DFT results

crystal; case; theory; remark; binding energy Eb of the zinc 2p3/2 level with respect to the vacuum level of the surface without adsorbates (calibrated to one measured line) [eV]
hydroxylated wurtzite ZnO(0001) (5.6 bridging OH/nm²); "surface Zn atom (bonded to 3 O, and to F of the adsorbate; 1.4 Å below the adsorbate-free surface's top heavy atom) beside intact adsorbed MoF6, areal coverage of 0.92 per square nanometer"; PBEsol ΔSCF on r2SCAN+rVV10 geometries; "its lab check passed, but had no case like this; the slab has an unscreened polarization field; partly dissociated, with a bond stretched by over 18%; the slab's own field lowers the top's lines by roughly 0.2 eV against the substrate's; its calibration, in a metal, may not carry over; a bond of the surface opens"; 1023.95